{"compound": "rhombohedral InCdSbTe", "space_group": "R3m, rhombohedral", "system": "(11-23) surface", "method": "r2SCAN+rVV10", "surface formation energy [J m⁻²]": 0.57}
{"compound": "trigonal Al2MoTi3", "space_group": "P-3m1, trigonal", "system": "(02-21) surface", "method": "r²SCAN", "surface formation energy [J m⁻²]": 2.55}
{"compound": "tetragonal Ga3Ta5", "space_group": "I4/mcm, tetragonal", "method": "r²SCAN", "crystal density [g/cm³]": 13.94, "decomposition energy (negative if stable) [meV per atom]": 14, "cohesive energy [eV per atom]": 6.37, "N(EF) [per eV per atom]": 0.54}
{"compound": "monoclinic V2Ti2C3", "space_group": "C2/m, monoclinic", "method": "r²SCAN", "total magnetic moment per atom [μ_B/atom]": 0.00}
{"compound": "chalcopyrite ZnSiAs2", "space_group": "I-42d, tetragonal", "method": "HSE06", "valence-band Nv*K* at the HSE06 level": 0.9, "mh* in the lightest direction (HSE06) [m_e]": 0.28, "HSE06 hole effective mass along the heaviest direction [m_e]": 0.42, "HSE06 minimum direct VB1–VB2 splitting near the VBM [eV]": 0.05, "assured hole complexity factor calculated with the HSE06 hybrid functional": 0.9, "assured DOS mass md* for holes from HSE06 [m_e]": 0.34}
{"compound": "orthorhombic Ta3SiC", "space_group": "Cmcm, orthorhombic", "method": "r²SCAN", "modulus of elasticity in shear [GPa]": 134, "Young's modulus [GPa]": 342}
{"compound": "Ba24Sr11CrO36", "space_group": "Pm", "method": "r2SCAN0", "remark": "the magnetic order is undecided", "total magnetic moment per atom [μ_B/atom]": 0.06}
{"compound": "C40 TiSi2", "space_group": "P6222", "system": "(10-10) surface", "method": "r²SCAN", "surface formation energy [J m⁻²]": 1.92}
{"compound": "monoclinic RhFe8Cu16Si7Se32", "space_group": "C2, monoclinic", "method": "r²SCAN", "maximum atomic magnetic moment μ_max [Bohr magnetons]": 3.28, "magnetisation μ0M [T]": 0.00, "energy by which FM order is favored over the best competing order [meV per magnetic atom]": -10}
{"compound": "α-cristobalite SiO2", "space_group": "P41212", "system": "interstitial H", "method": "derived from the study of a defect (r2SCAN, against HSE06's band edges), and from the study of self-trapping (r2SCAN, with the carrier's self-interaction removed)", "ΔE for replacing h⁺ with H⁺ [eV]": -1.01}
{"compound": "Mg5Al2", "space_group": "Ibam", "method": "r²SCAN", "r2SCAN-calculated oxygen adsorption energy ΔE_O [eV]": -2.035}
{"compound": "Hg3Bi4Sb2", "space_group": "P-1", "method": "r2SCAN+rVV10", "cell volume per atom [A^3/atom]": 30.7}